Simulation summary

Task: estimate the r²SCAN+rVV10 result for γ-Mg2GeO4.
Answer: Fröhlich coupling α of the electrons 1.41, binding of the electrons' large polaron 125.4 meV, mass of the electrons' large polaron 0.457 mₑ, Fröhlich coupling α of the holes 3.71, binding of the holes' large polaron 342.1 meV and mass of the holes' large polaron 6.908 mₑ

Q: What does r²SCAN+rVV10 give for Ag2HgGeTe2S2 (C2)?
A: The shear modulus is 14 GPa and the Young's modulus is 37 GPa.

Task: estimate the DFT-HSE06 result for BaGa2Se4 (Cccm).
Answer: calculated least direct gap 2.92 eV

Q: What does DFT-r2SCAN give for chalcopyrite LiAlTe2?
A: The shear modulus is 15 GPa and the Young's modulus is 38 GPa.

Task: estimate the DFT-r2SCAN result for Ti2Pd3 (Cmcm).
Answer: net magnetic moment 0.00 μB per atom

Q: What does r²SCAN+rVV10 give for In2GeSe (I-42d)?
A: The elongation of the equilibrium shape is 1.11, the flatness of the equilibrium shape is 1, the share of the equilibrium shape on its main form of face is 42 %, the mean surface energy of the equilibrium shape is 0.64 J/m², the formation energy of a 5 nm particle is -0.165 eV per atom and the sphericity of the equilibrium shape is 0.949.

Task: estimate the DFT-r2SCAN result for Ni4Si (Cmmm) (remark: the magnetic order is undecided).
Answer: largest atomic moment 0.36 μB, magnetisation 0.21 T, size of the spin polarisation at Fermi level 47 % and lead of parallel spins over the best other order 3 meV per magnetic atom

Task: estimate the TASK result for Ag2MgSiS4 (Pc).
Answer: calculated excess of the least direct gap over the band gap in TASK 0.11 eV

Q: What does DFT-r2SCAN give for a (10-1)-oriented surface of ScP5 (P21/m)?
A: The surface energy is 0.70 J/m².

Q: What does the study of a defect (r²SCAN, against HSE06's band edges) give for Li in an interstitial position in K2Zn2O3 (P21/c)?
A: The defect's formation energy in mid-gap, under the growth that favours it is 0.63 eV and the interstitial's formation energy in mid-gap, from its element is -0.84 eV.

Task: estimate the RPBE result for a (131)-oriented surface of HfTaB3 (Cmcm).
Answer: adsorption energy of H by RPBE -0.77 eV, adsorption energy of OH by RPBE -1.253 eV and adsorption energy of H less that of OH by RPBE 0.49 eV

Q: What does DFT-r2SCAN give for the (301) surface of W2Mo3Si3 (Ibam)?
A: The work function is 4.46 eV.

Task: estimate the DFT-r2SCAN result for Ti5Rh6Cu (Immm).
Answer: density 8.85 g/cm³, energy above competing phases 15 meV/atom, cohesive energy 5.75 eV/atom and states at Fermi level 0.72 per eV per atom

Q: What does DFT-r2SCAN give for Ni2Ir (Cmcm)?
A: The shear modulus is 111 GPa and the Young's modulus is 287 GPa.

Q: What does DFT-r2SCAN give for Co7PdSi8 (P-1) (no spin)?
A: The calculated band gap is 0.00 eV.

Task: estimate the the study of a defect (r²SCAN, against HSE06's band edges) result for Mn in an interstitial position in BeZnSi2P4 (I-4).
Answer: defect's formation energy in mid-gap, under the growth that favours it 2.27 eV and interstitial's formation energy in mid-gap, from its element 1.79 eV

Task: estimate the DFT-r2SCAN result for a (100)-oriented surface of CdAs2 (I4122).
Answer: surface energy 0.54 J/m²

Task: estimate the r²SCAN+rVV10 result for CaAlO(BO3) (Ccc2).
Answer: formation energy -3.17 eV per atom

Q: What does r²SCAN+rVV10 give for TiCu3Zn (Cmcm)?
A: The formation energy is -0.13 eV per atom.

Q: What does DFT-r2SCAN give for Ga8O5(BO4)(BO3)3 (Cm)?
A: The formation energy is -2.23 eV per atom.

Task: estimate the r²SCAN+U, at the ground state's structure result for Sr3(BO3)2 (C2/m).
Answer: estimated depth of Eu²⁺'s 5d level below the conduction band 0.37 eV

Q: What does DFT-HSE06 give for LaLuTa2(PO4)4(SO4)2 (P1)?
A: The net magnetic moment is 0.00 μB per atom.

Q: What does DFT-r2SCAN give for Ca7MnZr8(BO3)16 (R-3)?
A: The calculated band gap is 3.73 eV.

Q: What does r²SCAN+rVV10 give for a (100)-oriented surface of Sc2GeTe4 (C2/m)?
A: The semilocal electron affinity is 4.47 eV and the semilocal ionisation energy is 4.86 eV.